low-density non-crystalline InGaZnO₄ (mass density 5.24 g/cm³), Ga atom (neighbours O at 1.82, 1.83 and 1.92 Å; nearest metal Zn at 2.85 Å; 1.75 Å from the defect) with the most spin in its sphere at an O vacancy holding one H (charge 0; as H on metal; the missing O was bonded to 1 In, 1 Ga and 1 Zn; nearest metals In at 1.5 Å, Ga at 1.8 Å, Zn at 2.2 Å, Zn at 3.4 Å and Zn at 3.5 Å) by LAK on r2SCAN geometries (remark: a learned potential made the glass; this form is never the stable one in HSE06) -> s-orbital spin population in the atom's PAW sphere 0.075 electrons, p contribution to the atom's net spin in its projector augmented-wave (PAW) sphere 0.082 electrons, d spin density integrated over the atom's PAW sphere 0.012 electrons